crystal & space group & case & method & remark & result \\
\hline
gallium arsenide (GaAs) & - & Pd replacing Ga (Pd_Ga) & DD-RSH-CAM & spin-orbit coupling matters here, and is left out; a charge may not be stable; less sure for a partly filled d or f shell; a lower state may be missing & trap level Et − Ev (+1/0) 0.28 eV; trap depth Ec − Et (+1/0) 1.29 eV; trap level Et − Ev (0/-1) 0.64 eV; trap depth Ec − Et (0/-1) 0.93 eV; trap level Et − Ev (-1/-2) 1.17 eV; trap depth Ec − Et (-1/-2) 0.40 eV \\
Ta3N5 & Cmcm & Y on Ta's site, on the 4c site with 6 N neighbours at a mean 2.08 Å & G0W0 from r2SCAN + r2SCAN relaxation energies & a charge may not be stable; less sure for a partly filled d or f shell; not converged with the cell's size; not checked against measurements & trap level Et − Ev (+4/+3) 0.14 eV \\
monoclinic ZrO2 & P21/c & Ru on Zr's site, net spin 2 μB at charge 0 and 1 μB at charge -1 & HISS & this method missed its lab check & trap level Et − Ev (0/-1) 3.14 eV; trap depth Ec − Et (0/-1) 2.99 eV \\
o-hafnium oxide & Pca21 & Ti–N complex (Ti_Hf–N_O), most stable configuration of each charge state & r2SCAN & not checked against measurements & trap level Et − Ev (+3/+1) 1.10 eV; rate of change with pressure of ET − EV for the (+3/+1) level -7 meV/GPa; shift per unit pressure of the (+3/+1) trap depth measured from the conduction band edge, EC − ET 18 meV/GPa \\